DFT results

Tl3DyBi2S6 (C2/m) was studied in r2SCAN+rVV10, where its volume equals 26.4 Å³/atom.